compound; case; theory; remark; harmonic wavenumber [cm-1]
hydroxylated (101) face of α-cristobalite SiO2 with 4.9 OH nm⁻² present as single silanols; "band of the antisymmetric W-F stretch of F bonded to W (the lower in wavenumber of 2 such; one mode per cell) at the reacting site after the step O-SiMe3* + WF6 → O-WF5* + SiMe3F (earlier: SiMe3(NMe2) binds at O-H and loses NMe2 as HNMe2), lateral cell size 1.6 nm²"; rev-vdW-DF2; "such values missed their lab check in r2SCAN+rVV10; the product may have lower forms"; 603